First-principles data

rev-vdW-DF2 run on α-cristobalite SiO2(101) slab bearing 4.9 NH2 per square nanometer of surface, band of the symmetric N-H stretch of weakly hydrogen-bonded NH2 bonded to Si (the higher in wavenumber of 2 such; 4 modes per cell), 1.6 nm² supercell (remark: such values missed their lab check in r2SCAN+rVV10; one of several forms of this termination) finished: intensity-weighted band centre (harmonic) = 3342 1/cm
HSE06 at r2SCAN's lattice run on m-HfO2, complex of a H interstitial defect and an O vacancy defect, charge -2, at a 4-fold site of O, C1 symmetry, local vibrational mode: the 2nd highest of 3 finished: harmonic vibrational wavenumber = 1243 1/cm
r2SCAN+rVV10 run on (0001) face of beta-Si3N4 carrying 6.0 NH2 sites and 6.0 NH sites per nm², band of the skeletal bend at C bonded to three C and Hf (mixed with the C-C stretch of CH3 bonded to C; skeletal bend at CH bonded to two C and Hf; the higher in wavenumber of 2 such; 4 modes per cell) at the reacting site after the step N-H* + Hf(MeCp)2Me(OMe) → N-Hf(MeCp)2(OMe)* + CH4, 1.5 nm² supercell (remark: such values missed their lab check in r2SCAN+rVV10; the product may have lower forms; less sure, as it couples to atoms that were held) finished: intensity-weighted band centre (harmonic) = 635 1/cm, harmonic frequency with H replaced by D = 558 1/cm
r2SCAN+rVV10 run on adsorbate-free Si(001)-(2x1), band of the bend of GeH bonded to three Si (2 modes per cell) at the reacting site after the step SiH4(g) → SiH3* + H* (at neighbouring atoms of two dimers in one row (bare Ge and bare Ge)), 2.4 nm² supercell (remark: the product may have lower forms) finished: intensity-weighted band centre (harmonic) = 570 1/cm, harmonic frequency with H replaced by D = 406 1/cm